DFT results

| Crystal | Case | Theory | Remark | E<sub>m</sub> for migration 10 Å away from the lowest-energy site [eV] |
|---|---|---|---|---|
| an extra Rh atom in amorphous Ga2O3 | charge +2, mean over cells | PBEsol on r2SCAN geometries | not checked against measurements; a learned potential made the glass; may be too low, as a lower state was found | 3.09 |
| added Mo atom in a-TiSi<sub>2</sub>O<sub>6</sub> | total charge 0, sample mean over the set of cells | PBEsol on r2SCAN geometries | not checked against measurements; a learned potential made the glass; charge or spin leaves the guest in some cells; an electronic state is unsure | 2.87 |